Simulation summary

Within harmonic transition-state theory on optB88-vdW//rev-vdW-DF2, the reaction Rh(CH2CHCHCH2)(Cp)* → Rh(CH2CHCHCH2)* + (Cp)* on Rh(100) (remark: the same calculation in rev-vdW-DF2 missed its lab check on barriers; an adsorbate's ring lies on the surface, and has nearly left its metal; it probably has a faster way to split) is found to have a log10 of the rate constant of the forward reaction in s⁻¹ at 200 °C of 5.9, a log10 of the rate constant of the forward reaction in s⁻¹ at 300 °C of 7.1 and a log10 of the rate constant of the forward reaction in s⁻¹ at 400 °C of 8.0.
the reaction RuF* + H* → Ru* + HF* on Al/Ru-terminated RuAl(110) was studied in harmonic transition-state theory on RPBE//rev-vdW-DF2 (remark: the saddle is only one stage's, and another may be higher; DFT didn't follow the whole path), where its log10 of the forward rate constant in s⁻¹ at 200 °C, per site at unit coverages equals -4.8, its log10 of the forward rate constant in s⁻¹ at 300 °C, per site at unit coverages equals -1.6, its log10 of the forward rate constant in s⁻¹ at 400 °C, per site at unit coverages equals 0.6 and its log10 k_b (s⁻¹ per site, unit coverages) at 300 °C equals 10.6.
the dissociation of adsorbed CH2CH(O)CCH into adsorbed CHCCH(CH)O and H on Ir(100) was studied in harmonic transition-state theory on optB88-vdW//rev-vdW-DF2 (remark: the same calculation in rev-vdW-DF2 missed its lab check on barriers), where its log10 of the rate constant of the forward reaction in s⁻¹ at 200 °C equals 8.9, its log10 of the rate constant of the forward reaction in s⁻¹ at 300 °C equals 9.7, its log10 of the rate constant of the forward reaction in s⁻¹ at 400 °C equals 10.2 and its log10 k_b (s⁻¹ per site, unit coverages) at 300 °C equals 7.3.
the reaction HI* → H* + I* on Ru(0001) precovered with 0.6 cymene per nm² (1.59 nm² cell, cymene: p-cymene) was studied in harmonic transition-state theory on r²SCAN+rVV10//rev-vdW-DF2 (remark: the same calculation in rev-vdW-DF2 missed its lab check on clean surfaces' barriers; an adsorbed state may be short-lived; the path may rise further; only an estimate, as no saddle converged), where its log10 of the rate constant of the forward reaction in s⁻¹ at 200 °C equals 9.8, its log10 of the rate constant of the forward reaction in s⁻¹ at 300 °C equals 10.4 and its log10 of the rate constant of the forward reaction in s⁻¹ at 400 °C equals 10.8.
the reaction Al(CH3CH(CH2)CH3)3* → Al(CH3CH(CH2)CH3)2* + CH3CH(CH2)CH3* on Al/Ni-terminated NiAl(110) precovered with 1.2 iPr-dad per nm² (1.64 nm² cell, iPr-dad: 1,4-diisopropyl-1,4-diazabutadiene) was studied in harmonic transition-state theory on RPBE//rev-vdW-DF2 (remark: may be too fast, as any rise to the separated fragments isn't counted; the reactant is unbound in this method, so this means little), where its log10 of the rate constant of the forward reaction in s⁻¹ at 200 °C equals -2.0, its log10 of the rate constant of the forward reaction in s⁻¹ at 300 °C equals 0.2 and its log10 of the rate constant of the forward reaction in s⁻¹ at 400 °C equals 1.8.
*NiHCl + *H → *NiCl + *H2 on Ni(111) was studied in harmonic transition-state theory on RPBE//rev-vdW-DF2, where its log10 of the forward rate constant in s⁻¹ at 200 °C, per site at unit coverages equals 3.4, its log10 of the forward rate constant in s⁻¹ at 300 °C, per site at unit coverages equals 5.3, its log10 of the forward rate constant in s⁻¹ at 400 °C, per site at unit coverages equals 6.6 and its log10 k_b (s⁻¹ per site, unit coverages) at 300 °C equals 12.1.
the reaction TiCpCl* → TiCl* + (Cp)* on Si/Ti-terminated C54-TiSi2(131) (axes a < b < c) was studied in harmonic transition-state theory on r²SCAN+rVV10//rev-vdW-DF2 (remark: the same calculation in rev-vdW-DF2 missed its lab check on barriers; the saddle has no imaginary mode on a rigid slab; the surface itself rearranges; DFT didn't follow the whole path), where its log10 of the rate constant of the forward reaction in s⁻¹ at 200 °C equals -2.8, its log10 of the rate constant of the forward reaction in s⁻¹ at 300 °C equals -0.1, its log10 of the rate constant of the forward reaction in s⁻¹ at 400 °C equals 1.8 and its log10 k_b (s⁻¹ per site, unit coverages) at 300 °C equals 8.3.
H–H bond breaking (H2* → 2 H*) on Mo(110) at an acac precoverage of 2.3 per nm² (1.75 nm² cell, acac: acetylacetonate) was studied in harmonic transition-state theory on optB88-vdW//rev-vdW-DF2 (remark: the same calculation in rev-vdW-DF2 missed its lab check on clean surfaces' barriers; the layer has a lower arrangement that the search missed), where its log10 of the rate constant of the forward reaction in s⁻¹ at 200 °C equals 13.0, its log10 of the rate constant of the forward reaction in s⁻¹ at 300 °C equals 13.1, its log10 of the rate constant of the forward reaction in s⁻¹ at 400 °C equals 13.1, its log10 k_b (s⁻¹ per site, unit coverages) at 300 °C equals 6.7 and its common logarithm of the reaction probability per surface collision from the gas phase at 300 °C, layer blocking not included equals -0.2.
Within harmonic transition-state theory on rev-vdW-DF2, Zr(C2H5)Br3(ads) → ZrBr3(ads) + C2H5(ads) on Al-terminated ZrAl3-type ZrAl3(110) (remark: this method missed its lab check on barriers) is found to have a log10 of the rate constant of the forward reaction in s⁻¹ at 200 °C of 8.1, a log10 of the rate constant of the forward reaction in s⁻¹ at 300 °C of 9.1, a log10 of the rate constant of the forward reaction in s⁻¹ at 400 °C of 9.8 and a log10 k_b (s⁻¹ per site, unit coverages) at 300 °C of 11.0.
Within harmonic transition-state theory on rev-vdW-DF2, the reaction Hf(CH3NCH2)* → Hf* + CH3NCH2* on Si-terminated HfSi(210) (axes b < c < a) (remark: this method missed its lab check on barriers; the saddle has no imaginary mode on a rigid slab) is found to have a log10 of the rate constant of the forward reaction in s⁻¹ at 200 °C of -1.5, a log10 of the rate constant of the forward reaction in s⁻¹ at 300 °C of 0.9, a log10 of the rate constant of the forward reaction in s⁻¹ at 400 °C of 2.5 and a log10 k_b (s⁻¹ per site, unit coverages) at 300 °C of 10.9.
Within harmonic transition-state theory on optB88-vdW//rev-vdW-DF2, the reaction cyclo[CH2CH2CH2CH2CH]* → cyclo[CH2CH2CH2CHCH]* + H* on Al/Cu-terminated θ-CuAl2(101) (remark: the same calculation in rev-vdW-DF2 missed its lab check on barriers) is found to have a log10 of the rate constant of the forward reaction in s⁻¹ at 200 °C of 2.1, a log10 of the rate constant of the forward reaction in s⁻¹ at 300 °C of 3.9, a log10 of the rate constant of the forward reaction in s⁻¹ at 400 °C of 5.2 and a log10 k_b (s⁻¹ per site, unit coverages) at 300 °C of 6.9.
Within harmonic transition-state theory on rev-vdW-DF2, AlH(CH3)Cl(ads) → AlH(CH3)(ads) + Cl(ads) on Al-terminated Ni2Al3(10-11) (remark: this method missed its lab check on barriers; an earlier saddle may be higher) is found to have a log10 of the rate constant of the forward reaction in s⁻¹ at 200 °C of 10.2, a log10 of the rate constant of the forward reaction in s⁻¹ at 300 °C of 10.6, a log10 of the rate constant of the forward reaction in s⁻¹ at 400 °C of 10.9, a log10 k_b (s⁻¹ per site, unit coverages) at 300 °C of 9.1 and a log₁₀ of the surface reaction probability per collision from the gas phase at 300 °C of 0.0.